| Crystal | Space group | System | Theory | Remark | Energy of formation [eV] |
|---|---|---|---|---|---|
| alpha-Ga4GeO8 | C2/m | neutral O vacancy (next to 4 Ga), 26-atom cell, from the pure elements | LDA | doubtful: it includes the strain energy of another functional's geometry | 5.1 |
| kyanite (Al2SiO5) | P-1 | neutral Al vacancy (site 4 of 4), 32-atom cell, from the pure elements | PBEsol | - | 12.5 |
| MgCuAl2 | Cmcm | neutral H interstitial, 32-atom cell, from the pure elements | PBEsol | - | 0.4 |
| SnSi5Ge6 | P3m1 | neutral Ge vacancy (site 5 of 6), 36-atom cell, from the pure elements | PBEsol | - | 2.8 |
| BC2N | Pmm2, no. 25 | neutral vacant C site (next to 2 B and 2 C), 32-atom supercell, referenced to the pure elements | LDA | doubtful: it includes the strain energy of another functional's geometry | 5.8 |
| In2GaAlP4 | P3m1 | neutral Ga interstitial, 32-atom cell, from the pure elements | PBEsol | - | 2.3 |
| Ga2AlN3 | Cm | neutral Ga vacancy (site 1 of 4), 24-atom cell, from the pure elements | PBEsol | - | 7.5 |
| ordered Hf0.25Zr0.75O2 | Amm2, no. 38 | neutral Hf on the Zr site (site 1 of 2), 24-atom supercell, referenced to the pure elements | PBE | doubtful: it includes the strain energy of another functional's geometry | -0.2 |